Calculated properties

When Bi replacing As (site 3 of 6) in As₆Ga₇InP₂ in Cm (1 in every 12 substituted) is calculated with M06-SX, the computed widest gap near the Fermi level is 1.020 eV and the computed gap between filled and empty levels is 1.020 eV.